DFT results

Compound & Symmetry & Case & Method & Remark & E$_{form}$ [eV/atom] & experimental value \\
\hline
PrRhNiGeSb & P4/nmm, no. 129 & - & PBEsol & - & -0.8 & - \\
NaAlSiO$_{4}$ & I$\bar{4}$, no. 82 & - & vdW-DF2 & - & -3.1 & NaAlSiO4 (carnegieite): formation enthalpy -2104.3 kJ/mol (298 K) \\
ZrNb$_{2}$AlC$_{2}$ & P6$_{3}$/mmc, no. 194 & - & PBEsol & - & -0.7 & - \\
lead(II) pyrophosphate (Pb$_{2}$P$_{2}$O$_{7}$) & C2/m, no. 12 & - & PBEsol & - & -2.0 & - \\
Pt$_{2}$NiAl$_{3}$ & I$\bar{4}$2d, no. 122 & - & LAK & - & -0.7 & - \\
NaSr$_{2}$Ca$_{2}$B$_{3}$N$_{6}$ & Fmmm, no. 69 & - & rev-vdW-DF2 & - & -1.2 & - \\
Cd$_{2}$Pb$_{2}$SeTe$_{3}$ & Amm2, no. 38 & - & PBEsol & - & -0.2 & - \\
V$_{2}$TiZr$_{2}$N$_{5}$ & R3m, no. 160 & - & r²SCAN & - & -1.6 & - \\
Nb$_{2}$CSe$_{2}$ & P$\bar{3}$m1, no. 164 & - & r2SCAN+D3(BJ) & - & -0.9 & - \\
SrPbZn2O2S2 & P3m1 & - & vdW-DF-cx & - & -1.6 & - \\
niobium disulphide (NbS$_{2}$) & Pa$\bar{3}$, no. 205 & - & r²SCAN & doubtful: it includes the strain energy of another functional's geometry & -0.8 & NbS2 (phase not stated): formation enthalpy -356 kJ/mol (298.15 K) \\
Pt2PdNi4 & R3m & spins ferromagnetic & BEEF-vdW & doubtful: it includes the strain energy of another functional's geometry & 0.1 & - \\
Pb$_{3}$SnS$_{4}$ & Pmma, no. 51 & - & MACE-MPA-0 (machine-learned potential) & - & -0.5 & - \\
LaAu$_{4}$Sn$_{3}$ & P4/mmm, no. 123 & - & r2SCAN+D3(BJ)-ATM+SOC & doubtful: it includes the strain energy of another functional's geometry & -0.4 & - \\
MgZn$_{3}$S$_{3}$Te & P3m1, no. 156 & - & PET-OMat-S (machine-learned potential) & - & -0.8 & - \\
Mn$_{3}$Fe$_{2}$Pd & P3m1, no. 156 & - & HSE06 & not the ground state & 0.0 & - \\